Simulation summary

Compound  Space group  System  Theory  a-axis lattice constant [Å]  Length of lattice vector b [Å]  Unit-cell parameter c [Å]  Average bond length at the dopant site (4 nearest neighbors) [Å]  Relative change in volume per atom [%]
La2AuCu4Si3  C222, orthorhombic  Sb(Si) center (4-fold site), substituted fraction x = 1/9  GGA-PBEsol  5.900  5.929  9.988  2.676  1.709